Simulation summary

At the harmonic transition-state theory on RPBE//rev-vdW-DF2 level, the reaction MoOF4* → MoF4* + O* on Mo(110) precovered with 14.3 Al per nm² (1.12 nm² cell) (remark: the barrier may be far too high, as the path may not begin at the reactant's lowest pose; the barrier may be far too high, as the top wasn't joined to the reactant; no saddle, as the path falls straight to the products; may be too fast, as any rise to the separated fragments isn't counted) shows a log10 of the reaction probability per collision from the gas (300 °C) of 0.0.
At the harmonic transition-state theory on optB88-vdW//rev-vdW-DF2 level, HCOOH* → HCOO* + H* on Ru(0001) at a MeCp precoverage of 1.9 nm⁻² (supercell area of 1.59 nm²) (remark: the same calculation in rev-vdW-DF2 missed its lab check on clean surfaces' barriers; any barrier to entering the layer is left out) shows a log10 of the reaction probability per collision from the gas (300 °C, if the layer doesn't block it) of 0.0.
According to harmonic transition-state theory on RPBE//rev-vdW-DF2, the reaction Rh(acac)(cod)* → Rh(cyclo[CH2CH2CHCHCH2CHCHCH])(acac)* + H* on Rh(111) precovered with 4.5 C2H5 per nm² (1.57 nm² cell, acac: acetylacetonate, cod: 1,5-cyclooctadiene) (remark: any barrier to entering the layer is left out; may be too fast, as any rise to the separated fragments isn't counted) has a log10 of the reaction probability per collision from the gas (300 °C, if the layer doesn't block it) of -28.9.
At the harmonic transition-state theory on r2SCAN+rVV10//rev-vdW-DF2 level, the BH3* → BH2* + H* step on iridium(111) carrying 2.5 preadsorbed N,N'-dimethylacetamidinate (Me-amd) ligands per nm² (1.61 nm² cell, Me-amd: N,N'-dimethylacetamidinate) (remark: the same calculation in rev-vdW-DF2 missed its lab check on clean surfaces' barriers; any barrier to entering the layer is left out; no saddle was found on the path; further bonds break past the saddle) shows a log10 of the reaction probability per collision from the gas (300 °C, if the layer doesn't block it) of 0.0.